{"formula": "GaIn2N3", "sg": "P3m1", "case": "substitutional Mg on the In site (site 2 of 2), 25% Mg doping", "xc": "HSE06", "remark": "doubtful: the moment doesn't fit the electron count, so bands are partly filled on this k-mesh", "theoretical width of the largest electronic gap close to EF [eV]": 0.340, "theoretical energy of the lowest unoccupied state relative to the highest occupied state [eV]": 0.000, "total spin magnetic moment of the cell [Bohr magnetons]": 0.837, "maximum local spin moment [Bohr magnetons]": 0.567}
{"formula": "vacancy-ordered double perovskite rubidium hexachloropalladate", "xc": "PBEsol", "remark": "doubtful", "εs": 7}